Simulation summary

With harmonic transition-state theory on r2SCAN+rVV10//rev-vdW-DF2, we obtain for the surface reaction CH<sub>2</sub>CH(CH<sub>2</sub>)O* + O* ⟶ CH<sub>2</sub>CH(CH)O* + OH* on the Mo(111) slab (remark: the same calculation in rev-vdW-DF2 missed its lab check on barriers) a log10 of the forward rate constant in s⁻¹ (200 °C, per site at unit coverages) of -0.4, a log10 of the forward rate constant in s⁻¹ (300 °C, per site at unit coverages) of 2.0, a log10 of the forward rate constant in s⁻¹ (400 °C, per site at unit coverages) of 3.6 and a log10 of the backward rate constant in s⁻¹ (300 °C, per site at unit coverages) of 4.0.

Calculations on ring opening of adsorbed cyclo[CCHCHCHCH] to adsorbed CHCHCHCHC on the mixed N/Ti-terminated TiN(100) surface with harmonic transition-state theory on r2SCAN+rVV10//rev-vdW-DF2 (remark: the same calculation in rev-vdW-DF2 missed its lab check on barriers) yield a log10 of the forward rate constant in s⁻¹ (200 °C) of -7.3, a log10 of the forward rate constant in s⁻¹ (300 °C) of -3.8, a log10 of the forward rate constant in s⁻¹ (400 °C) of -1.4 and a log10 of the backward rate constant in s⁻¹ (300 °C) of 10.4.

With harmonic transition-state theory on RPBE//rev-vdW-DF2, we obtain for the surface reaction CCHCHCCHC_ads → CCHCHC_ads + CHC_ads on Rh(111) with an I precoverage of 3.0 × 10¹⁴ atoms/cm² (simulation cell of 1.01 nm² in the surface plane) a log10 of the forward rate constant in s⁻¹ (200 °C) of -5.3, a log10 of the forward rate constant in s⁻¹ (300 °C) of -2.0, a log10 of the forward rate constant in s⁻¹ (400 °C) of 0.3 and a log10 of the backward rate constant in s⁻¹ (300 °C, per site at unit coverages) of -0.5.

With harmonic transition-state theory on RPBE//rev-vdW-DF2, we obtain for CCHCH(C)O(a) → CCHCHO(a) + C(a) on the ruthenium (0001) surface a log10 of the forward rate constant in s⁻¹ (200 °C) of 7.0, a log10 of the forward rate constant in s⁻¹ (300 °C) of 8.2, a log10 of the forward rate constant in s⁻¹ (400 °C) of 9.0 and a log10 of the backward rate constant in s⁻¹ (300 °C, per site at unit coverages) of -0.7.

With harmonic transition-state theory on rev-vdW-DF2, we obtain for the H-elimination step cyclo[C(CH<sub>3</sub>)CH<sub>2</sub>CH<sub>2</sub>CH<sub>2</sub>CH]* → cyclo[C(CH<sub>3</sub>)CH<sub>2</sub>CH<sub>2</sub>CHCH]* + H* on an Ir(111) slab (remark: this method missed its lab check on barriers) a log10 of the forward rate constant in s⁻¹ (200 °C) of 9.5, a log10 of the forward rate constant in s⁻¹ (300 °C) of 10.2, a log10 of the forward rate constant in s⁻¹ (400 °C) of 10.7, a log10 of the backward rate constant in s⁻¹ (300 °C, per site at unit coverages) of 6.0 and a log10 of the reaction probability per collision from the gas (300 °C) of 0.0.

With harmonic transition-state theory on optB88-vdW//rev-vdW-DF2, we obtain for the elementary step SiCl<sub>2</sub>* → SiCl* + Cl* on Si-terminated MoSi<sub>2</sub>(10-11) (hexagonal phase) (remark: the same calculation in rev-vdW-DF2 missed its lab check on barriers; the saddle has no imaginary mode on a rigid slab; the surface itself rearranges) a log10 of the forward rate constant in s⁻¹ (200 °C) of 9.8, a log10 of the forward rate constant in s⁻¹ (300 °C) of 10.2, a log10 of the forward rate constant in s⁻¹ (400 °C) of 10.4, a log10 of the backward rate constant in s⁻¹ (300 °C, per site at unit coverages) of 7.2 and a log10 of the reaction probability per collision from the gas (300 °C) of 0.0.

With harmonic transition-state theory on RPBE//rev-vdW-DF2, we obtain for the reaction cyclo[CCCHCHCH]* → CHCHCHCC* on Mo/N-terminated β-Mo2N(001) a log10 of the forward rate constant in s⁻¹ (200 °C) of 0.5, a log10 of the forward rate constant in s⁻¹ (300 °C) of 2.7, a log10 of the forward rate constant in s⁻¹ (400 °C) of 4.3 and a log10 of the backward rate constant in s⁻¹ (300 °C) of 3.1.

Calculations on the reaction chain-C6* → CCCC* + C2* on Si-terminated C54-TiSi2(111) (chain-C6: a chain of bare carbon atoms) with harmonic transition-state theory on r2SCAN+rVV10//rev-vdW-DF2 (remark: the same calculation in rev-vdW-DF2 missed its lab check on barriers; the surface itself rearranges) yield a log10 of the forward rate constant in s⁻¹ (200 °C) of 3.1, a log10 of the forward rate constant in s⁻¹ (300 °C) of 4.9, a log10 of the forward rate constant in s⁻¹ (400 °C) of 6.2 and a log10 of the backward rate constant in s⁻¹ (300 °C, per site at unit coverages) of 10.8.